Calculated properties

compound	case	method	remark	result
gas-phase reaction BCl2(OiPr) → BCl(OiPr) + Cl	-	a collision-limit estimate on CCSD(T)//PBE0-D3(BJ)	not checked against measurements	log10 of an upper bound on the high-pressure rate constant in s⁻¹ at 200 °C -37.4; log10 of an upper bound on the high-pressure rate constant in s⁻¹ at 300 °C -27.9; log10 of an upper bound on the high-pressure rate constant in s⁻¹ at 400 °C -21.2
solid Sn(C5H4NSe)2(Me)2 (C5H4NSe has SMILES [Se-]c1ccccn1)	molecular crystal, space group Pna21, 8 formula units per primitive cell	PBE0-D4//rev-vdW-DF2	the same calculation in rev-vdW-DF2 missed its lab check on differences between like compounds	static-lattice sublimation energy 132.4 kJ/mol; ΔH_sub(298 K) estimated as ΔE_static − 2RT 127.4 kJ/mol; D4 term of the sublimation energy excluding zero-point and thermal effects 136.2 kJ/mol
interstitial O in amorphous Ga-Zn oxide (Ga:Zn = 2:1)	at a site where it rests at charge 0 as a peroxide ion, with O bonded to Ga at 2.06 Å, Ga at 2.22 Å, and O bonded to Ga at 1.95 Å, Ga at 2.08 Å, Fermi level at the conduction band minimum, against ½O2	HSE06 (relaxed in HSE06)	a learned potential made the glass; not checked against measurements, and a related check on crystals missed; one site in one model	ΔEf (charge 0) 1.30 eV; ΔEf (charge -1) -0.01 eV; ΔEf (charge -2) -1.55 eV
InGaZnO₄ quenched into the amorphous state at 3 K ps⁻¹	Ga atom (bonded to 4 O at 1.84 to 1.93 Å) (the higher in coupling of 2 such), no defects, quench #4	LAK on r2SCAN geometries	such values missed their lab check; a learned potential made the glass	⁷¹Ga NMR quadrupolar coupling parameter C_Q 13.4 MHz